rev-vdW-DF2 predicts that HBr/Ti(0001), clean surface (coverage 0.84 × 10¹⁴ cm⁻², molecular state) (remark: the program warned about an electronic state; at best metastable, as a reacted form is lower in r2SCAN+rVV10) has a shortest Br(adsorbate)-Ti(surface) bond length of 2.66 angstrom.
rev-vdW-DF2 gives SiBrI(ads) on the mixed Si–Ti termination of C54-TiSi2(131) (unit cell edges a < b < c) (remark: a bond is so stretched that an adsorbate may be little more than its pieces; some starts fell apart, so it may be short-lived) a shortest adsorbate-to-substrate Br–Ti bond distance of 2.79 angstrom, a shortest adsorbate-surface Si-Si bond length of 2.33 angstrom, a shortest adsorbate-to-substrate Si–Ti bond distance of 2.73 angstrom, a shortest adsorbate-to-substrate I–Ti bond distance of 2.68 angstrom and a r(Br–Si) within the adsorbate of 2.36 angstrom.
vdW-DF2 predicts that Br2/TiN(100), clean surface (coverage 0.86 per nm², reacted: split into 2 × Br (on Ti), 1 Br-Br bond opened) has a shortest Br(adsorbate)-Ti(surface) bond length of 2.54 angstrom.